Computed values

With r2SCAN-L, we obtain for Mg4Ag3PtSb4 (#215) a density of states within about 0.4 eV of the Fermi energy of 0.226 states/eV per atom.